Simulation summary

Ca2Zn3O5 (Immm), under an applied pressure of 16 GPa; DFT (PBE); a: 3.013 Å; lattice constant b: 4.060 Å; c-axis lattice parameter: 17.99 Å; ρ: 5.378 g/cm3; mean nearest-neighbour distance: 2.044 Å; shortest bond length from O to its first coordination sphere: 1.896 Å
Sr3ZrHf2O9 (P4/mmm), +3% (001) biaxial strain, out-of-plane dimension fixed; DFT (PBEsol); theoretical smallest valence-to-conduction band gap at the same k-point: 3.512 eV
ordered GeSe0.5Te0.5, two-dimensional (2D) nanosheet; DFT (LDA) (remark: doubtful); effective mass of electrons: 0.59 m0
CdZn5S5Se (P3m1); MACE-MPA-0 (machine-learned potential); volume per atom: 21.8 A^3/atom
HfNbRe2 (C2/m); DFT (r2SCAN); mean distance d_avg of the 8 nearest atoms from the Hf site: 2.785 Å
D019 Ti3Ga (P63/mmc), +1.5% isotropic strain within the (0001) plane; DFT (r2SCAN); theoretical VBM–CBM gap: 0.00 eV
TiYAl2O6 (I-42m); DFT (PBEsol); net magnetic moment μ: 0.10 μB/atom
B2 MgY (Pm-3m); DFT (r2SCAN); electronic density of states near the Fermi level (within about 0.2 eV): 1.164 states/eV per atom; ⟨vF⟩: 3.503 10⁵ m/s
Li2MgPb (P63/mmc); MACE-MPA-0 (machine-learned potential); single-crystal elastic constant C44: 13.26 GPa; Poisson's ratio (Voigt–Reuss–Hill average): 0.238; isotropic aggregate VP: 3.445 km/s; polycrystalline transverse sound velocity: 2.019 km/s; Debye temperature from elastic constants: 235.4 K
Rh6PbGe (P-6m2); DFT (PBE); volume per atom: 15.4 A^3/atom
ZnMnSeTe (Pm); hybrid DFT (HSE06); maximum local spin moment: 4.393 Bohr magnetons
BNT (P4mm), +1.5% isotropic strain within the (001) plane; DFT (LDA); ΔE vs. the undeformed cell: 3.422 meV/atom; average in-plane stress (tensile positive): 3.365 GPa